Simulation summary

When Mn substituting for Si at the (101) twin boundary in C54 TiSi2 (1.24 solute atoms per nm², with a the shortest axis and c the longest) is calculated with RPBE (remark: not checked against measurements), the ΔE_seg, most stable site, referenced to the like site in bulk TiSi2 (negative for binding) is -0.75 eV.